| Compound | Space group | Theory | Remark | Energy of formation [eV per atom] |
|---|---|---|---|---|
| Co2Ge6IrMn3 | Cmmm | optB88-vdW | doubtful: it includes the strain energy of another functional's geometry | -0.03 |